Ni4Au3(101) surface (I4/mmm), 8.2 Å film by r2SCAN+rVV10 → average DOS within approximately ±0.2 eV of the Fermi level 0.674 states/eV per atom, spin polarization near the Fermi level -50.48 %, largest atomic spin magnetic moment 0.950 μ_B
KICl2(001) surface (C2/c), 8.7 Å film by sX-LDA → calculated E_gap 3.26 eV
MgIrGe(100) surface (P4/nmm), 8.2 Å film by BLYP → work function Φ 3.62 eV
Rb3LaCl6 (R-3), sulfur replacing chlorine (SCl), 1 in 18 by AM05 → net spin magnetic moment per cell 1 μ_B, largest atomic spin magnetic moment 0.498 μ_B
BaLaPd2P2(11-20) surface (P-3m1), 10.5 Å film by HSE06 hybrid DFT → calculated E_gap 0.00 eV
Pt2Au3 (R-3m), (10-11) surface, 7.3 Å film by HSE06 hybrid DFT → average DOS within approximately ±0.2 eV of the Fermi level 0.413 states/eV per atom
GeS2 (P4_2/nmc), silicon replacing germanium (SiGe), 1 in 8 by MACE-MPA-0+D3(BJ) (machine-learned potential) → energy of substitution -0.98 eV
Zn2In3AlO8 (R-3m), neutral Al-on-In antisite, 28-atom cell, from the pure elements by r2SCAN+D3(BJ)-ATM → E_form -3.53 eV
SiWO5 (C2/c), Sb substituting for Si, 1 in 4 by r2SCAN meta-GGA → a-axis lattice constant 7.577 Å, cell parameter along the b axis 7.565 Å, cell parameter along the c axis 7.385 Å, average nearest-neighbor distance at the 4-coordinate dopant site 1.939 Å, relative variation of the volume per atom 4.141 %
Ta2Al (I4/mcm) by DFT (PBEsol) → average DOS within approximately ±0.2 eV of the Fermi level 0.571 states/eV per atom
CoVO4 (C2/m), tin replacing vanadium (Sn_V), 1 in 6 by r2SCAN+rVV10 (remark: doubtful: the run may have ended in a false, metastable or unconverged electronic or spin state) → calculated largest spacing between adjacent energy levels near the Fermi level 0.266 eV, calculated HOMO-LUMO energy gap ΔEHL 0.266 eV
MgY2S4 (Cmc21), neutral F interstitial, 42-atom cell by DFT (PBEsol) → calculated largest spacing between adjacent energy levels near the Fermi level 1.229 eV, calculated HOMO-LUMO energy gap ΔEHL 0.000 eV [observed: undoped MgY2S4 (monoclinic): band gap 2.38 eV]
NbMo5PtAg (Pmm2), gold replacing silver (AuAg), 1 in 4 by DFT (PBEsol) → average DOS within approximately ±0.4 eV of the Fermi level 0.980 states/eV per atom
Rb2NaAs (P63/mmc), (10-10) surface, 9.3 Å film by HSEsol → IP 2.37 eV
SrPtGa6 (P4/mmm), neutral gallium-on-platinum antisite defect (GaPt), 32-atom cell by r2SCAN+SOC (remark: doubtful) → average DOS within approximately ±0.4 eV of the Fermi level 0.243 states/eV per atom
Fe8Pt (I4/mmm) by r2SCAN+SOC → calculated E_gap 0.00 eV
VCoNi2Si5 (Imm2) by DFT (PBEsol) → elastic Debye temperature θD 559.4 K
WGe2 (I4/mmm) by revTPSS → average DOS within approximately ±0.4 eV of the Fermi level 0.260 states/eV per atom
Zn3S2Se (P3m1), arsenic replacing selenium (AsSe), 1 in 4 by DFT-LDA (remark: doubtful: it includes the strain energy of another functional's geometry) → energy of substitution 1.96 eV
MgBi2O6 (P4_2/mnm) by HSE06 hybrid DFT → calculated largest spacing between adjacent energy levels near the Fermi level 1.707 eV, calculated HOMO-LUMO energy gap ΔEHL 1.212 eV [observed: optical gap 1.61 eV (diffuse reflectance)]
V2CS2 (P-3m1), neutral sulfur-on-carbon antisite defect (S_C), 35-atom cell, from the pure elements by MACE-MPA-0 (machine-learned potential) (remark: doubtful: it includes the strain energy of another functional's geometry) → E_form 0.41 eV
RbBrF (I4/mmm) by r2SCAN meta-GGA → average volume per atom 26.7 Å³/atom
WCrB(100) surface (Pnma), 8.8 Å film by rMGGAC → work function Φ 4.84 eV
Ir5Al6 (C2/m), Cd substituting for Al (12-fold site), 1 in 18 by HSE06 hybrid DFT (remark: doubtful: it includes the strain energy of another functional's geometry) → energy of substitution 2.33 eV
HfTi2O(100) surface (Cmmm), 11.4 Å film by HSEsol+SOC → calculated E_gap 0.00 eV
WPt6Au (P4/mmm), neutral platinum vacancy (VPt) (next to 4 Au and 8 Pt), 32-atom cell, from the pure elements by PET-MAD-S 1.6 (machine-learned potential) → E_form 1.32 eV
Hf3Mn2Pd (P4/mmm) by SevenNet-l3i5 (machine-learned potential) → average volume per atom 16.8 Å³/atom
W3MoO8 (Cm) by HSEsol → average DOS within approximately ±0.4 eV of the Fermi level 0.116 states/eV per atom
PdIn2 (I4/mcm) by r2SCAN+D3(BJ) → calculated E_gap 0.00 eV
BiNiF6 (R-3), cadmium replacing nickel (CdNi), 1 in 4 by DFT-LDA (remark: doubtful) → spin polarization near the Fermi level 33.54 %, net spin magnetic moment per cell 2.026 μ_B
Al4NP3(11-20) surface (R3m), 3.7 Å film by HISS → calculated E_gap 3.39 eV
AgSn2Sb (R-3m), bismuth replacing tin (BiSn), 1 in 14 by DFT (PBEsol) → energy of substitution 0.12 eV